DFT results

Task: estimate the ωB97M-V//r²SCAN+rVV10 result for butanethiol adsorbed on amorphous Si3N4 with surface densities of 4.3 NH2 and 4.3 NH per nm² (1.16 nm² periodic slab model) (remark: not checked against measurements; one patch of a glass that a learned potential made; the slab has a lower form).
Answer: adsorption energy for molecular (undissociated) adsorption, negative if favorable -0.77 eV